Calculated properties

Mg2 Te3 Zn1 (space group #9), interstitial magnesium (Mg_i), in the growth that favours it most / r²SCAN+rVV10 with HSE06 band edges / formation energy at the VBM for charge state +2: -1.10 eV / formation energy at the VBM for charge state 0: 3.74 eV
F7 K1 Sc2 (space group #65), interstitial scandium (Sc_i) / r²SCAN with HSE06 band edges (remark: further charges may be stable) / zero-phonon line energy E_ZPL for capture of a hole by the defect with charge +2: 5.99 eV / lattice relaxation energy for hole capture by the +2 charge state: 1.60 eV / mean energy of the phonons coupled to hole capture by a centre of charge +2: 50 meV / lower bound on the Huang–Rhys factor S for hole capture in charge state +2: 32.0 / classical barrier ΔE_b for non-radiative hole capture in the +2 charge state: 3.00 eV / luminescence peak if a centre of charge +2 captures a hole radiatively: 4.39 eV